Calculated properties

Calculations on antisite disorder in TiSi2 (titanium disilicide) [Cmcm] (LRO parameter 0.50, ordered = 1, random = 0, no phonons, orientation-averaged) with LDA + Kubo-Greenwood on PBEsol geometries (remark: not checked against measurements; the lattice partly rebuilt itself on relaxing; a cell changed shape, which a film might not allow) yield a residual resistivity of 153 μΩ cm.
Calculations on monoclinic (P21/c) HfO2 with Ti on 6.25% of the cation sites (clamped to the polar phase's (111) plane at 0% biaxial strain, in its own lowest orientation, one quasi-random Hf30Ti2O64 cell) with HSE06 on r2SCAN+rVV10 geometries (remark: not checked against measurements; the monoclinic phase is strongly distorted) yield a computed band gap (counting any defect levels) of 4.97 eV.
Calculations on an O atom (of a hydroxyl; neighbours Ga at 1.92 Å (which has 4 O), In at 2.15 Å (5 O); H at 0.973 Å; 0.97 Å from the defect) at interstitial H (charge +1; as a hydroxyl; nearest metals Ga at 2.6 Å, In at 2.8 Å, Ga at 2.9 Å, Zn at 3.0 Å and Zn at 3.4 Å) in low-density a-InGaZnO4 model with ρ = 4.75 g·cm⁻³ with DFT-r2SCAN (remark: not checked against measurements; a learned potential made the glass; without the cell's charged background, about 0.2 eV higher per unit of positive charge; with the core hole its sign may differ) yield an initial-state O 1s binding-energy shift (relative to its element's mean in the defect-free film) of 1.26 eV and an initial-state O 1s binding-energy shift (relative to the same atom without the defect) of 1.73 eV.
Calculations on the first transition state in the aqueous cleavage of the Si-O bond of SiF3-OB(OH)3⁻ (a cluster model of borosilicate glass) by water (helped by H3PO4) (3 further explicit waters, etchant at 1 mol/L, associative path; at this point: Si-O forms) with ωB97M-V/SMD//B3LYP-D4 yield a Si-O Wiberg bond order (bond to the leaving group) of 0.84, an intrinsic atomic orbital charge on the central Si of 2.07 e, an intrinsic atomic orbital charge on the leaving O of -0.90 e and a Si-O Wiberg bond order (forming bond) of 0.14.
With r2SCAN+rVV10//rev-vdW-DF2, we obtain for CH3NC(CH3)O* + O* → CH3NC(CH2)O* + OH* on Ru(10-11) (remark: not checked against measurements) a reaction energy (each species adsorbed separately) of 0.29 eV.
With r2SCAN+rVV10, we obtain for HfCl4 adsorbed on clean (111) face of CoSi2 exposing a Si-Co-Si triple layer (in-plane cell area 1.10 nm²) a change in the cell's dipole moment on adsorption (positive if its positive end points outward) of -0.09 e Å, a change in work function on adsorption of 0.12 eV, a zero-point correction to the adsorption energy of 0.03 eV and a harmonic entropy of adsorption (250 °C, 1 bar) of -174 J/(mol K).
With DFT-r2SCAN, we obtain for an O atom (bonded to 3 Zn; to 4 Zn without the defect; 3.53 Å from the defect) at interstitial H (charge +1; as a hydroxyl; nearest metals Zn at 2.5 Å, Zn at 2.5 Å, Zn at 2.5 Å, Zn at 2.9 Å and Ga at 2.9 Å) in amorphous Ga-Zn oxide (Ga:Zn = 1:2) (remark: not checked against measurements; a learned potential made the glass; without the cell's charged background, about 0.2 eV higher per unit of positive charge; with the core hole its sign may differ) an initial-state O 1s binding-energy shift (relative to its element's mean in the defect-free film) of -0.26 eV and an initial-state O 1s binding-energy shift (relative to the same atom without the defect) of 0.09 eV.
Calculations on a boron–indium defect pair (B_{Si}–In_{Si}) in Si (elemental silicon) (charge -1, spin 1/2, about C3v symmetry, nucleus: Si with 4 Si at 2.36 Å, 6.33 Å from the atom with the most spin, mean of 3 alike) with PBEsol on HSE06 geometries yield a net spin on the atom (in its Voronoi cell) of 0.009 electrons.
Calculations on antipolar orthorhombic (Pbca) HfO2 with Ni on 9.38% of the cation sites and compensating vacancies on 4.69% of the O sites (stress-free, one quasi-random Hf29Ni3O61 cell) with HSE06 on r2SCAN+rVV10 geometries (remark: not checked against measurements; an electronic state is unsure) yield a computed band gap (counting any defect levels) of 3.93 eV.
With one-shot HSE06 on r2SCAN+rVV10 orbitals and geometries, we obtain for a vacuum-separated HfO2 (110) slab containing 8 cation layers and constructed from the monoclinic structure (space group P21/c) (surface loading of 3 HF for every 38 Å² of each face) (remark: not checked against measurements) a surface energy (mean of both faces, relative to the crystal and free HF at 0 K) of -0.86 J/m2, an energy relative to the bulk monoclinic (P21/c) phase and free HF at 0 K of -254.1 meV per cation and an energy change from the bare film (per HF taken up, negative if favorable) of -1.872 eV.
With LAK on r2SCAN geometries, we obtain for a Zn atom (neighbours O at 1.98, 2.04, 2.09 and 2.35 Å; nearest metal Zn at 2.76 Å; 1.94 Å from the defect) at an O vacancy (charge +1; the missing O was bonded to 1 In and 3 Zn; nearest metals Zn at 1.9 Å, Zn at 1.9 Å, Zn at 2.5 Å, In at 2.6 Å and In at 3.3 Å) in amorphous indium zinc oxide with an atomic In:Zn ratio of 1:3 (remark: a learned potential made the glass; it may ionize in a larger cell; this form is never the stable one in HSE06) a net s spin on the atom (in its PAW sphere) of 0.045 electrons, a net p spin on the atom (in its PAW sphere) of 0.032 electrons and a net d spin on the atom (in its PAW sphere) of 0.002 electrons.
With DD-PBE0, we obtain for a self-trapped-hole peroxide center with net charge +2 in amorphous In-Zn mixed oxide ([In]:[Zn] = 1:5) (on atoms within a few Å of an O site at the top of the valence band, originally bonded to Zn at 1.94 Å, Zn at 1.99 Å, Zn at 2.03 Å, Zn at 2.06 Å, Fermi level at the conduction band minimum, against the perfect film) (remark: a learned potential made the glass; not checked against measurements, and a related check on crystals missed; one site in one model; includes a lasting rearrangement of the glass) a formation energy (charge +2) of 3.86 eV.